According to B3PW91, a neutral copper interstitial (Cuᵢ) in La₃CoGaS₇ (P6₃) (calculated in a cell of 24 atoms) has a computed largest Eg near the Fermi energy of 1.761 eV, a computed HOMO-LUMO gap of 1.761 eV, a total spin moment per cell of 5 Bohr magnetons and a largest local spin magnetic moment μ_spin of 2.471 Bohr magnetons.

According to HSE, a substitutional indium impurity at the calcium site (In_Ca) in SrCa₂O₃ (P3̄m1) (1-in-8 replacement) has a computed largest Eg near the Fermi energy of 2.749 eV, a computed HOMO-LUMO gap of 0.610 eV, a total spin moment per cell of 1 Bohr magnetons and a largest local spin magnetic moment μ_spin of 0.378 Bohr magnetons.

According to HSE, a substitutional lead impurity at the indium site (Pb_In) (site 3 of 3) in In₆GaP₇ (Imm2) (1-in-12 replacement) has a computed largest Eg near the Fermi energy of 0.801 eV and a computed HOMO-LUMO gap of 0.000 eV.

At the GGA-PBEsol level, Zn substituting for Ga in Ag2GaAlO4 (I-4) (1 in 4) shows a computed largest Eg near the Fermi energy of 0.296 eV and a computed HOMO-LUMO gap of 0.000 eV.